Q: What does HSE06 ΔSCF on r²SCAN+rVV10 geometries give for a surface Ga atom (bonded to 3 N, and to Cl of the adsorbate; level with the adsorbate-free surface's top heavy atom; one of 2 alike) beside intact adsorbed HfCl4 on bare, unpassivated (10-10) GaN (coverage 1.01 per nm²) (remark: its lab check passed, but had no case like this)?
A: The core-level Ga 2p3/2 binding-energy shift (relative to the substrate's own line) is 0.46 eV.

Q: What does RPBE ΔSCF on r²SCAN+rVV10 geometries give for a Ga atom (in C2H6Ga; bonded to 2 C, and to 3 Al of the surface) of the adsorbed product of the step GaMe3 → GaMe2* + Me* on adsorbate-free Al (111) facet (coverage 0.91 per nm²) (remark: not checked against measurements; the product may have lower forms)?
A: The core-level Ga 2p3/2 binding-energy shift (relative to Ga bonded to 3 C in gaseous GaMe3, after adding the adsorbate-free surface's work function) is -2.79 eV.

Task: estimate the PBEsol ΔSCF on r²SCAN+rVV10 geometries result for a Ga atom (in C4H10GaO3; bonded to 2 C, and to 2 O of the surface) of the adsorbed product of the step O-GaEt2* + O3 → O-GaEt(CH2CH2-OOOH)* (earlier: GaEt3 binds at O-H and loses Et as C2H6) on hydroxylated β-Ga2O3(010), with 5.8 terminal OH and 5.8 bridging OH per nm² (coverage 0.73 per nm²) (remark: not checked against measurements; the product may have lower forms).
Answer: core-level Ga 2p3/2 binding-energy shift (relative to Ga bonded to 3 C in gaseous GaEt3) -0.81 eV

Q: What does HSE06 ΔSCF on r²SCAN+rVV10 geometries give for a Ga atom (bonded to 3 C, and to O of the surface) of intact adsorbed GaEt3 on clean (001)-oriented monoclinic HfO2 surface (coverage 0.95 per nm²) (remark: not checked against measurements; the surface is metastable, as it has a lower form)?
A: The core-level Ga 2p3/2 binding-energy shift (relative to Ga bonded to 3 C in gaseous GaEt3) is -0.87 eV.